Calculated properties

low-cristobalite SiO₂(101) with 4.9 single silanol groups per square nanometre, reaction O-AlMe(OiPr)* + H → O-AlMe(OCMe2)* + H2 (hydrogen abstraction by a radical; following O-H* + AlMe2(OiPr) → O-AlMe(OiPr)* + CH4; the grafted Al is bonded to one O and one OH of the surface), slab model with a 1.63 nm² lateral cell
functional: rev-vdW-DF2//r²SCAN+rVV10
remark: not checked against measurements
activation energy from the adsorbed state: -0.02 eV
apparent activation energy (TS relative to the separated reactants): -0.13 eV
barrier for the back reaction of the adsorbed products: 0.53 eV
effective energy barrier including the desorption step (largest climb from any state to any later state): 0.07 eV

Cl-terminated Si(110), reaction SiH4(g) + Cl* → SiH3* + HCl(g) (exchange with a surface group; the two bonds swap partners) at a surface Si atom, slab model with a 1.25 nm² lateral cell
functional: ωB97M-V//r²SCAN+rVV10 with a CCSD(T) cluster correction
remark: not checked against measurements; includes the strain of a crowded layer
activation energy from the adsorbed state: 3.75 eV
apparent activation energy (TS relative to the separated reactants): 3.57 eV
barrier for the back reaction of the adsorbed products: 3.21 eV
effective energy barrier including the desorption step (largest climb from any state to any later state): 3.75 eV